| compound | symmetry | case | method | remark | result |
|---|---|---|---|---|---|
| Ca3In2As4 | Pnnm | self-trapped electron | r2SCAN+rVV10 | no self-trapped carrier was found | self-trapping energy 0.00 eV |
| Ge3 O8 Sr2 | C2/m | Ge-site vacancy, Wyckoff position 4h (0, 0.26, 0.5), at the chemical potential limit most favourable to the defect | r2SCAN with HSE06 band edges | - | defect formation energy at the valence band maximum (q = +2) 3.60 eV; defect formation energy at the valence band maximum (q = +1) 4.19 eV; defect formation energy at the valence band maximum (q = 0) 5.47 eV; defect formation energy at the valence band maximum (q = -1) 7.29 eV; defect formation energy at the valence band maximum (q = -3) 11.82 eV; defect formation energy at the valence band maximum (q = -4) 15.00 eV |
| monoclinic FeNbO₄ | P2/c | (001) slab, 2 O termination above FeNb | r2SCAN+U | - | γ_surf 1.39 J m⁻² |
| Nb2 Pd3 Se8 | Pbam | Se-site F, Wyckoff position 4h (0.07, 0.38, 0.5), at the chemical potential limit most favourable to the defect | r2SCAN with HSE06 band edges | - | defect formation energy at the valence band maximum (q = +1) 0.85 eV; defect formation energy at the valence band maximum (q = 0) 1.52 eV; defect formation energy at the valence band maximum (q = -1) 2.52 eV |
| Na3SbO3 | I-43m | N on O's site | r2SCAN with HSE06 band edges | further charges may be stable | emission linewidth at room temperature for electron capture by the 0 charge state 0.45 eV |
| P1 Rh1 Se1 | P2₁3 | H at an interstitial site, in the growth limit that most favours this defect | r2SCAN with HSE06 band edges | - | energy of defect formation with the Fermi level at the gap centre 1.73 eV |
| Ba₅V₃O₁₂F apatite | - | (101̄1) slab, half a plane of O termination above Ba, half a plane of O and O | r²SCAN | - | calculated band gap at the surface 4.17 eV |
| c-Zr₃N₄ | I4̄3d | H at an interstitial site | r2SCAN with HSE06 band edges | - | E(+/0) - E_VBM 1.56 eV; E_CBM - E(+/0) 0.00 eV |